Task: estimate the r2SCAN+U result for Nb$_{2}$MoO$_{6}$ (C2/m).
Answer: enthalpy of formation -2.62 eV/atom

Task: estimate the r2SCAN+rVV10 result for BaSnSb2 (I4/mcm).
Answer: enthalpy of formation -0.67 eV/atom

Task: estimate the r²SCAN result for MgTiNiCu (F-43m).
Answer: enthalpy of formation -0.16 eV/atom

Task: estimate the r2SCAN+rVV10 result for Cs2Zn3GeP4 (C222).
Answer: enthalpy of formation -0.43 eV/atom

Task: estimate the r²SCAN result for K$_{2}$Ca(SeO$_{3}$)$_{2}$ (R-3m).
Answer: enthalpy of formation -1.81 eV/atom

Task: estimate the r2SCAN+rVV10 result for NbBr3F6 (P-1).
Answer: enthalpy of formation -2.15 eV/atom

Task: estimate the r2SCAN+rVV10 result for C$_{16}$H$_{16}$N$_{2}$S$_{2}$ (P-1).
Answer: enthalpy of formation -0.03 eV/atom

Task: estimate the r2SCAN+U result for Zn2Fe7O12 (I41/amd).
Answer: enthalpy of formation -1.68 eV/atom

Q: What does r²SCAN give for TaPdAu$_{2}$ (P2$_{1}$/m)?
A: The enthalpy of formation is -0.16 eV/atom.

Task: estimate the r²SCAN result for LaAgAl3 (I-4m2).
Answer: enthalpy of formation -0.45 eV/atom

Task: estimate the r2SCAN+rVV10 result for KScBr4 (C2/c).
Answer: enthalpy of formation -1.94 eV/atom

Q: What does r²SCAN give for PtAu$_{7}$Zn$_{4}$ (P-1)?
A: The enthalpy of formation is -0.18 eV/atom.

Task: estimate the r2SCAN+rVV10 result for C$_{8}$H$_{2}$Cl$_{2}$O$_{4}$Zn (P2$_{1}$/c).
Answer: enthalpy of formation -0.56 eV/atom

Q: What does r²SCAN give for TlCuZrSe$_{2}$S (Cmcm)?
A: The enthalpy of formation is -1.09 eV/atom.

Task: estimate the r2SCAN+rVV10 result for C$_{12}$H$_{12}$Cl$_{2}$N$_{2}$O$_{3}$ (P-1).
Answer: enthalpy of formation -0.22 eV/atom

Task: estimate the r²SCAN result for Tl$_{2}$AlPu$_{3}$O$_{12}$ (C2/m).
Answer: enthalpy of formation -2.32 eV/atom

Q: What does r²SCAN give for ScRhAl (Imma)?
A: The enthalpy of formation is -0.93 eV/atom.

Task: estimate the r²SCAN result for MnAg2Au (I-4m2).
Answer: enthalpy of formation -0.10 eV/atom

Task: estimate the r²SCAN result for VCr4Ga (C2/m).
Answer: enthalpy of formation -0.06 eV/atom

Task: estimate the r²SCAN result for Rb$_{2}$B$_{10}$O$_{14}$(OH)$_{4}$·H$_{2}$O (P-1).
Answer: enthalpy of formation -2.23 eV/atom

Task: estimate the r2SCAN+rVV10 result for BaSrPb2I8 (P2/m).
Answer: enthalpy of formation -1.31 eV/atom

Task: estimate the r²SCAN result for Mn$_{4}$Fe$_{2}$Ga$_{3}$ (P-3m1).
Answer: enthalpy of formation -0.13 eV/atom

Q: What does r2SCAN+rVV10 give for Rb3CrNp3Se8 (R-3m)?
A: The enthalpy of formation is -1.55 eV/atom.

Q: What does r²SCAN give for SrGa2O4 (I-42d)?
A: The enthalpy of formation is -2.36 eV/atom.